At the RPBE-D3//r2SCAN+rVV10 level, TiF4 adsorbed on amorphous SiO2 with 4.1 OH per nm² (coverage 0.69 per nm², intact) (remark: the same calculation in r2SCAN+rVV10 missed its lab check; one small patch, and a learned potential made the glass; the surface is metastable, as it has a lower form) shows a ΔE_ads (negative means binding) of -0.59 eV.
At the r²SCAN level, an O atom (bonded to 2 Ga and 1 Zn; 2.71 Å from the defect) at an O vacancy holding two H (charge +2; as one H on metal and a hydroxyl; the missing O was bonded to 2 Ga and 1 Zn; nearest metals Ga at 1.7 Å, Ga at 1.9 Å, In at 4.0 Å, Ga at 4.0 Å and Zn at 4.2 Å) in amorphous InGaZnO4 of low density (5.24 g/cm³) (remark: not checked against measurements; a learned potential made the glass; without the cell's charged background, about 0.2 eV higher per unit of positive charge; with the core hole its sign may differ) shows an initial-state chemical shift of the O 1s binding energy from its mean in the defect-free film of 0.26 eV and an initial-state chemical shift of the O 1s XPS binding energy from the same atom's defect-free value of 0.15 eV.